DFT results

HSE06 predicts that Rh_{Zn} in wurtzite OZn (P6₃mc) (charge +1, spin 1, about C3v symmetry, nucleus: Rh with 5 O at 2.04 to 2.08 Å, part of the defect and with the most spin) (remark: transition-metal guests' couplings missed their lab check; the orbital term is left out, and may be large) has an isotropic ¹⁰³Rh hyperfine coupling a of 55.0 MHz and an axial ¹⁰³Rh hyperfine coupling b (A∥ = a + 2b) of 24.9 MHz.
LC-ωPBE-D3(BJ)/SMD//B3LYP-D4 predicts that Si-H bond cleavage in Si(SiH₃)₃-H (Si cluster model) by aqueous F⁻ (4 additional explicit H₂O, etchant at 1 mol L⁻¹, associative reaction path) (remark: this method missed its lab check) has a Gibbs energy barrier at 25 °C (largest rise from the reactants or any minimum reached first) of 125.1 kJ/mol and a log10 of the Eyring rate per bond in s⁻¹ (25 °C, 1 mol/L of etchant) of -9.1.
RPBE predicts that one adsorbed zirconium atom at a step with a triangular microfacet (B type) on the (0001) surface of titanium (remark: the same calculation in r2SCAN+rVV10 missed its lab check on barriers) has a hopping barrier on the upper terrace of 0.012 eV, a hopping barrier along the step's foot of 0.269 eV, a barrier for descending the step by a hop, from its upper edge of 1.529 eV, a Ehrlich-Schwoebel barrier by a hop (descent saddle less terrace saddle) of 1.392 eV, a barrier for descending the step by exchange, from its upper edge of 0.345 eV and a Ehrlich-Schwoebel barrier by exchange (descent saddle less terrace saddle) of 0.208 eV.
LAK on r²SCAN geometries gives the 24 In atoms in amorphous indium gallium zinc oxide with an atomic ratio of In:Ga:Zn = 2:3:1 (quenched, defect-free, sample ID 7) (remark: such values missed their lab check, which had only other elements; a learned potential made the glass) a mean size of the quadrupole coupling C_Q of ¹¹⁵In (over all) of 190 MHz, a mean size of the quadrupole coupling C_Q of ¹¹⁵In (over the 12 bonded to 5 O) of 208 MHz and a mean size of the quadrupole coupling C_Q of ¹¹⁵In (over the 10 bonded to 6 O) of 178 MHz.
r2SCAN predicts that the N_{C}–O_{C} center in 4H-CSi (C h site and C k site, spin polarization 1 μB at q=0, 0 μB at q=-1, metastable atomic arrangement at q=-1) (remark: one charge is never the lowest (negative U); one charge would lose its carrier to a band; from an extrapolated curve; such values missed their lab check) has a relaxation energy (charge -1, from the geometry of charge 0) of 0.42 eV and a Huang Rhys factor (charge -1, from the geometry of charge 0) of 12.
PBE0-D3(BJ)/SMD//B3LYP-D4 predicts that the aqueous cleavage of the Si-N bond of Si(CH3)(NH2)2-NHSiH3 (a cluster model of SiCN) by HF with H3PO4 (3 further explicit waters, etchant at 1 mol/L, its parts already together, associative path) (remark: this method missed its lab check; probably overstates the barrier, as another protonated group would leave first; another of the molecules may react from a side branch more easily; ωB97M-V's Si-N barriers are far below those from measured etch rates) has a Gibbs energy barrier at 25 °C (largest rise from the reactants or any minimum reached first) of 43.7 kJ/mol and a log10 of the Eyring rate per bond in s⁻¹ (25 °C, 1 mol/L of preassociated etchant) of 5.1.
r2SCAN gives an O atom (bonded to 1 Ga and 2 Zn; 2.41 Å from the defect) at interstitial H (charge -1; as H on metal; nearest metals Zn at 1.6 Å, Zn at 1.7 Å, Zn at 2.8 Å, Ga at 3.0 Å and Zn at 3.1 Å) in amorphous Ga-Zn oxide (Ga:Zn = 2:1) (remark: such values missed their lab check; a learned potential made the glass; usually not the lowest form at this charge) a quadrupole coupling C_Q of ¹⁷O of 6.03 MHz and a field-gradient asymmetry η of 0.68.
ωB97M-V/C-PCM//B3LYP-D4 gives the aqueous Si-Si cleavage reaction between HF and the SiH₂(SiH₃)-SiH₃ cluster model of silicon (6 additional explicit H₂O, etchant at 1 mol L⁻¹, associative reaction path) (remark: this method missed its lab check) a Gibbs energy of the reactant complex relative to the separated reactants (25 °C) of 38.2 kJ/mol, a Gibbs energy of the first transition state relative to the separated reactants (Si-F forms and 2 H transfers, 25 °C) of 99.6 kJ/mol, a Gibbs energy of the intermediate relative to the separated reactants (adduct, 25 °C) of 89.7 kJ/mol, a Gibbs energy of the second transition state relative to the separated reactants (Si-Si breaks and H transfer, 25 °C) of 113.6 kJ/mol and a Gibbs energy of the product complex relative to the separated reactants (25 °C) of -46.8 kJ/mol.
r2SCAN gives (V_O + H) near the interface of polar-oriented GaN with overlying SiO₂ (N-face (000-1) GaN/a-SiO₂ interface 2, 1.4 Å into the SiO₂) (remark: one site in one model; the passivant doesn't stay bonded at the defect; a nearby site is lower; a lower state of another sort isn't counted; includes a wider rearrangement of the stack; the same calculation in HSE06 missed its lab check) a transition level above valence band of GaN (+3/+1) of 1.20 eV.
r²SCAN molecular dynamics gives a PKA on the N sublattice of GaN (P6₃mc) (wurtzite, PKA bonded to 4 Ga, 192-atom supercell at 0 K, recoil direction [-0.79 -0.21 1 -0.34], 40° from the direction to a bonded neighbor, impact parameter 1.2 Å with the Ga atom 1.5 Å ahead) a greatest kinetic energy of any other atom (after a recoil of 11.9 eV) of 1.4 eV, a greatest kinetic energy of any other atom (after a recoil of 14.3 eV) of 2.3 eV, a greatest kinetic energy of any other atom (after a recoil of 17.2 eV) of 1.6 eV, a greatest kinetic energy of any other atom (after a recoil of 20.6 eV) of 2.3 eV, a greatest kinetic energy of any other atom (after a recoil of 24.8 eV) of 3.8 eV and a greatest kinetic energy of any other atom (after a recoil of 29.7 eV) of 6.8 eV.
ωB97M-V//ωB97X-D3(BJ) predicts that gaseous Zr(OMe)4(OMe2) (name: (dimethyl ether)tetramethoxozirconium) has a change in the cation's energy on relaxing from the neutral's geometry of -1.14 eV.
PBEsol gives rock-salt CaO with 4 Zn for Ca in 16 formula units (one quasi-random cell, stress-free, space group P1, pseudocubic axes a ≤ b ≤ c, single domain at 0 K and fixed strain) (remark: the same calculation in r2SCAN+rVV10 missed its lab check; functionals give different space groups) a mean static permittivity of 26.0, a static permittivity along a of 25.4, a static permittivity along b of 30.5 and a static permittivity along c of 22.3.
r2SCAN gives HfO₂ + 6.25 at.% Sc (cation basis), orthorhombic Pbca, antipolar, with 1.56% of O sites empty to balance the dopant charge (epitaxial constraint: polar phase (001), biaxial strain +2%, orientation of lowest energy for this phase, 1 SQS, Hf₃₀Sc₂O₆₃) (remark: not checked against measurements) a shortest edge of the pseudocubic cell of 4.938 Å, a middle edge of the pseudocubic cell of 5.130 Å and a longest edge of the pseudocubic cell of 5.345 Å.
RPBE//rev-vdW-DF2 predicts that the Ir(211) surface step HCOOH(a) → HCOO(a) + H(a) (1.6 MeCp/nm² preadsorbed) (slab area 1.82 × 10⁻¹⁴ cm² per cell) (remark: any barrier to entering the layer is left out) has an energy of the transition state relative to the gas-phase reactant of -0.15 eV.
rev-vdW-DF2 gives the elementary step CF₃CHCHC(CF₃)O* → CF₃CCHC(CF₃)O* + H* on the Al/Cu-terminated θ-CuAl₂(101) surface (remark: not checked against measurements; the surface itself rearranges) a reaction energy (each species adsorbed separately) of 0.19 eV.
r2SCAN predicts that an In atom (bonded to 6 O; 3.82 Å from the defect) at an O vacancy (charge 0; the missing O was bonded to 2 In and 1 Zn; nearest metals In at 1.5 Å, In at 1.9 Å, Zn at 2.1 Å, Zn at 3.6 Å and In at 3.6 Å) in amorphous In-Zn oxide (In:Zn = 2:1) (remark: such values missed their lab check, which had only other elements; a learned potential made the glass; includes a lasting rearrangement of the glass) has a quadrupole coupling C_Q of ¹¹⁵In of -265 MHz and a field-gradient asymmetry η of 0.57.
LAK on r²SCAN geometries predicts that an O atom (bonded to 2 In and 2 Ga at 1.84 to 2.53 Å) in amorphous In-Ga-O with In:Ga = 1:1 (quenched, defect-free, sample ID 7) (remark: such values missed their lab check; a learned potential made the glass) has a quadrupole coupling C_Q of ¹⁷O of -3.51 MHz.
LAK on r²SCAN geometries predicts that an O atom (bonded to 1 In and 3 Zn; 3.01 Å from the defect) at an O vacancy (charge +2; the missing O was bonded to 2 In and 1 Zn; nearest metals In at 2.4 Å, In at 2.4 Å, Zn at 2.7 Å, Zn at 3.0 Å and Zn at 3.4 Å) in amorphous In-Zn-O with In:Zn = 1:3 (remark: such values missed their lab check; a learned potential made the glass) has a quadrupole coupling C_Q of ¹⁷O of 2.35 MHz.
optB88-vdW on rev-vdW-DF2 geometries predicts that an ordered monolayer of the phosphonic acid C11H25O3P (R-PO(OH)2 → RPO3H* + H*, R = undecyl, H* on a surface anion) on bare rutile TiO2(110) (5.23 molecules per nm², 2 per cell) (remark: this kind of calculation missed its lab check; sensitive to the slab's thickness; such changes were mostly too negative; not every molecule is bonded to the surface; protons moved, so the layer isn't quite the equation's product) has a change in work function on coating (the step in the vacuum level, with no band bending) of -1.55 eV.
PBEsol on HSE06 geometries predicts that the Hf_{Zr}–N_{O} center in monoclinic O₂Zr (charge 0, spin 1/2, on the O site with 3 Zr at a mean 2.09 Å, about C1 symmetry, nucleus: Zr with 6 O at 2.04 to 2.27 Å and 1 N at 2.20 Å, 2.2 Å from the atom with the most spin) (remark: this charge is never the stable one; the isotropic part is numerically unsure by about 3 MHz; the isotropic part lacks core polarization) has an isotropic ⁹¹Zr hyperfine coupling a of 8.78 MHz.
LAK ΔSCF on r²SCAN geometries predicts that a Zn atom (with a share of the trapped electrons; neighbours O at 1.94, 1.99 and 2.08 Å; nearest metal Zn at 2.43 Å; 4.3 Å from the defect) at an O vacancy holding one H (charge -1; as H on metal; the missing O was bonded to 2 Ga and 2 Zn; nearest metals Ga at 1.8 Å, Zn at 2.2 Å, Ga at 2.4 Å, Zn at 3.3 Å and Ga at 3.6 Å) in amorphous indium gallium zinc oxide with an atomic ratio of In:Ga:Zn = 1:3:2 (remark: not checked against measurements; a learned potential made the glass; metals trap two of the electrons, and in HSE06 such forms are almost never as stable as charge +1; without the cell's charged background, about 0.2 eV higher per unit of positive charge) has a core-level Zn 2p binding-energy shift (relative to its element's mean in the defect-free film) of -0.31 eV.
r2SCAN predicts that an In atom (neighbours O at 2.09, 2.15, 2.21, 2.24, 2.26 and 2.45 Å; nearest metal In at 3.15 Å; 2.52 Å from the defect) at an O vacancy (charge +2; the missing O was bonded to 3 In; nearest metals In at 2.3 Å, In at 2.5 Å, In at 3.2 Å, In at 3.6 Å and In at 3.7 Å) in amorphous In-Zn-O with In:Zn = 5:1 (remark: such values missed their lab check, which had only other elements; a learned potential made the glass; includes a lasting rearrangement of the glass) has a quadrupole coupling C_Q of ¹¹⁵In of 321 MHz and a field-gradient asymmetry η of 0.16.
HSE06 predicts that an O atom (bonded to 2 Si at 1.61 to 1.62 Å with an angle of 116°; 4.1 Å from the defect's centre; 1.4 Å into the amorphous SiO2 from the interface) at Si on C's site (charge 0; 2.0 Å into the 4H-SiC from the interface) in a stack of SiO₂/4H-SiC(11-20) (remark: one small model of the interface) has an intrinsic-atomic-orbital (IAO) charge of O (ground state) of -0.92 e.
ωB97X-D3(BJ) predicts that the gas-phase ligand exchange NiCp(NO) + AlCl3 → NiCl(NO) + AlCpCl2 (remark: spin-contaminated) has a Ni-C distance (reacting bond in the first reactant) of 2.14 Å, a Ni-C Mayer bond order (reacting bond in the first reactant) of 1.74 and a Hirshfeld charge on the Ni in the first reactant of 0.17 e.
PBEsol gives C substituting for Si at the metastable form of the coincidence interface of Si-terminated NiSi2(111) with N-terminated TiN(111) (one impurity atom per 0.88 nm², near-coincidence match of 7:12 surface cells, in-plane rotation 10.9°, misfit accommodated by straining TiN -2.8% and -2.8%) (remark: the same calculation in r2SCAN missed its lab check; an idealized interface, with no sites tried inside the TiN; the clean interface may be only metastable; the conductor would break within itself first; the fracture surfaces are metastable) a Rice-Wang change in the work of separation per solute atom (negative if embrittling) (solute on the TiN fracture surface) of -2.39 eV.
rev-vdW-DF2 predicts that the C₂H₂ adsorbate on the CoAl(110) slab with mixed Al–Co termination and a pre-existing adlayer of 7.7 Al(CH₃) units per nm² (slab area 0.91 × 10⁻¹⁴ cm² per cell) (remark: this method missed its lab check on clean surfaces) has an adsorption energy (negative if bound) of -1.73 eV and a change in adsorption energy from the clean surface (positive if weaker) of 1.33 eV.
HSE06 ΔSCF on r²SCAN+rVV10 geometries gives a C atom (in C6H18HfN3; bonded to 3 H and N; one of 6 alike) of the adsorbed product of the step Hf(NMe2)4 → Hf(NMe2)3* + NMe2* on bare (110) face of InAs (adsorbed at an areal density of 0.64/nm²) (remark: its lab check passed, but had no case like this; the product may have lower forms) a core-level C 1s binding energy (from the vacuum level of the adsorbate-free surface, calibrated to one measured line) of 290.34 eV.
r²SCAN on r²SCAN+rVV10 geometries gives a C atom (in C2H6N; bonded to 3 H and N; one of 2 alike) of the adsorbed product of the step SiMe3* → SiMe2* + Me* (earlier: SiMe3(NMe2) dissociates at its bond to NMe2) on adsorbate-free Rh(111) (adsorbed at an areal density of 1.01/nm²) (remark: the product may have lower forms) a Bader charge of C (ground state) of 0.32 e, a Bader charge of C (with the core hole, counting its charge) of -0.77 e and an adsorbate's gain of Bader electrons with the core hole (which overstates the charge transfer) of 0.63.
RPBE//rev-vdW-DF2 predicts that AlH3(N(CH3)3) adsorbed on Al/Sc-terminated Al3Sc(111) precovered with 2.5 acac per nm² (2.03 nm² cell, acac: acetylacetonate) (remark: the same calculation in rev-vdW-DF2 missed its lab check on clean surfaces; it may split as it lands) has an adsorption energy (negative if bound) of 0.58 eV.
PBEsol on r²SCAN geometries gives Nb interstitial in a-MoN (relaxed from the largest voids, site-averaged) (remark: not checked against measurements; a learned potential made the glass) a solution energy (against bulk Nb) of -1.07 eV.
PBEsol gives the band of the Ge-H stretch of GeH bonded to three Si (one mode per cell) at the reacting site before the step O-H* + MoO2Cl2 → O-MoO2Cl* + HCl on Si₀.₅Ge₀.₅(100) bearing OH at the Si end and H at the Ge end of each dimer, zigzagging along the dimer row (computational cell 1.2 nm² in area) (remark: one random arrangement of the alloy) a mean length of the stretching bonds of 1.551 Å.
HSE06 on r²SCAN geometries gives an O atom (bonded to 1 In, 1 Ga and 1 Zn; 3.77 Å from the defect) at interstitial H (charge -1; as a hydroxyl; nearest metals Ga at 2.3 Å, Zn at 2.4 Å, In at 2.9 Å, Zn at 3.1 Å and In at 3.3 Å) in amorphous In-Ga-Zn oxide (In:Ga:Zn = 2:1:2) (remark: such values missed their lab check; a learned potential made the glass; the structure isn't a minimum in HSE06; metals trap two of the electrons, and in HSE06 such forms are almost never as stable as charge +1; includes a lasting rearrangement of the glass) a quadrupole coupling C_Q of ¹⁷O of 5.49 MHz.